Simulation summary

wurtzite AlN, Mo_{Al} center, charge +1, spin 1, about C3v symmetry, nucleus: Al with 4 N at 1.86 to 1.92 Å, 3.0 Å from the atom with the most spin, mean of 3 alike by r²SCAN on HSE06 geometries -> ²⁷Al nuclear quadrupole coupling constant (NQCC) 5.80 MHz, spin density integrated over the atom's Voronoi cell 0.011 electrons
α-Al₂O₃ (R3̄c), Mg_{Al}–Hf_{Al}, charge +1, spin 1/2, about C1 symmetry, nucleus: Al with 6 O at 1.85 to 1.95 Å, 3.28 Å from the atom with the most spin by PBEsol on HSE06 geometries (remark: the sign means little, as η is near 1) -> ²⁷Al nuclear quadrupole coupling constant (NQCC) 1.68 MHz